DFT results

When the etch step (*O)SiF3 + H2O(g) → *OH + SiF3(OH)(g) (H2O breaking the last Si-O back bond; once the site has reacted with 2 HF) on amorphous SiO<sub>2</sub> surface with 1.4 free OH/nm² (at the Si that starts bonded to F at 1.56, F at 1.57, F at 1.58 and O at 1.59 Å, whose 1.59 Å bond breaks, 1.45 nm² cell) is calculated with r2SCAN+rVV10 (remark: one patch of a glass that a learned potential made; one site of one small amorphous model; the surface is metastable, as it has a lower form; charges from the smooth valence density), the Bader charge of the reacting Si atom at the transition state is 3.29 e and the Bader charge of the reacting H atom at the transition state is 0.67 e.

We ran r2SCAN+rVV10 on lanthanum and phosphorus co-doped HfO<sub>2</sub>, antipolar orthorhombic phase (Pbca), at 3.12% and 3.12% of cation sites, respectively (stress-free, one quasi-random Hf30LaPO64 cell) and found that its average Bader charge per La atom is 2.15 e, its average Bader charge per Hf atom is 2.73 e, its average Bader charge per P atom is 3.83 e and its average Bader charge per O atom is -1.37 e.

When a single In adatom on Si(100)-(2×1), with one Cl on each dimer atom is calculated with transition-state theory on HSE06//r2SCAN+rVV10 with r2SCAN+rVV10's prefactor (remark: the same calculation in r2SCAN+rVV10 missed its lab check on barriers; may depend on the cell and k-mesh), the hopping rate per path in the easiest direction at 25 °C is 1.7e+07 s⁻¹, the hopping rate per path in the easiest direction at 100 °C is 1.5e+08 s⁻¹, the hopping rate per path in the easiest direction at 250 °C is 1.8e+09 s⁻¹ and the hopping rate per path in the easiest direction at 400 °C is 7.1e+09 s⁻¹.

We ran r2SCAN+rVV10//rev-vdW-DF2 on the loss of one H atom from adsorbed (CH<sub>3</sub>)<sub>3</sub>CNH<sub>2</sub> to the Hf/N-terminated HfN(100) surface, leaving (CH<sub>3</sub>)<sub>3</sub>CNH* and H* (remark: the same calculation in rev-vdW-DF2 missed its lab check; the barrier may be too low, as DFT didn't follow the whole path) and found that its energy barrier for the surface reaction from the adsorbed initial state is 0.95 eV and its transition-state energy referenced to the vapor-phase reactant is -0.50 eV.

We ran LDA on PBEsol geometries on randomly distributed substitutional W on Mo sites in molybdenum (Im-3m, cubic) (12.0 per 100 lattice sites) and found that its Fermi-level DOS per atom is 0.55 states/(eV atom).

We ran r2SCAN+rVV10 on Cs_ad on free-standing ML 2H-MoS<sub>2</sub> (remark: a further charge may be stable) and found that its charge state with the lowest formation energy at midgap E<sub>F</sub> is 1 e.

We ran harmonic transition-state theory on rev-vdW-DF2 on the reaction AlH(CH3)2* → Al(CH3)2* + H* on Al-terminated γ-TiAl(110) precovered with 17.5 Al per nm² (1.37 nm² cell) (remark: this method missed its lab check on clean surfaces' barriers) and found that its common logarithm of the reaction probability per molecule striking the surface from the gas at 300 °C is 0.0.

We ran PBEsol ΔSCF on r2SCAN+rVV10 geometries on a C atom (bonded to O and 2 C; one of 2 alike) of intact adsorbed hexafluoroacetylacetone (enol) on fluorinated wurtzite ZnO(10-10), with 11.9 F per nm² (coverage 0.75 per nm²) (remark: not checked against measurements; the surface is metastable, as it has a lower form; at best metastable, as a reacted form is lower; a bond of the surface opens; less sure, as electrons probably drifted into a level that the hole pulls down) and found that its core-level C 1s binding-energy shift (relative to C bonded to O and 2 C in gaseous Hhfac, a mean over 2 such atoms) is -0.22 eV.

When the metathesis reaction InF<sub>3</sub> + GeH<sub>4</sub> → InHF<sub>2</sub> + GeH<sub>3</sub>F in the gas phase is calculated with ωB97M-V//ωB97X-D3(BJ), the Eckart tunnelling correction κ for the highest-energy TS at 100 °C is 1.1, the Eckart tunnelling correction κ for the highest-energy TS at 200 °C is 1, the Eckart tunnelling correction κ for the highest-energy TS at 300 °C is 1 and the Eckart tunnelling correction κ for the highest-energy TS at 400 °C is 1.

When the reaction Ir(hfac)(CO)2* → Ir(CF3C(O)CC(CF3)O)(CO)2* + H* on Ir(211) precovered with 7.7 NH per nm² (1.82 nm² cell, hfac: hexafluoroacetylacetonate) is calculated with rev-vdW-DF2 (remark: the barrier may be far too high, as the path may not begin at the reactant's lowest pose), the transition-state C–H bond length for the bond being broken is 1.44 angstrom, the magnitude of the imaginary frequency at the transition state in the rigid-slab approximation is 1010 cm-1, the total net Bader charge of the adsorbed species in the TS geometry is -1.21 e and the E<sub>ZPE</sub>(TS) − E<sub>ZPE</sub>(IS) is -0.24 eV.

We ran B2GP-PLYP-D3(BJ)//ωB97X-D3(BJ) on the gas-phase dissociation SeH(NHtBu) → SeH + NHtBu (remark: not checked against measurements) and found that its bond dissociation energy D_0 is 2.21 eV.

We ran hybrid DFT (HSE06) on an N vacancy near the interface of SiO2 on Si3N4 (model 2) (0.4 Å into the amorphous SiO2 from interface 2, at a site bonded to 3 Si) (remark: one site in one model; the defect moves or rebonds away from this site) and found that its net spin polarization N↑ − N↓ in charge state 0 is 1 μ_B, its d(Si–Si), shortest across the vacancy in the 0 charge state is 3.14 angstrom and its largest local magnetic moment by Hirshfeld analysis, on Si, charge state 0 is 0.59 μ_B.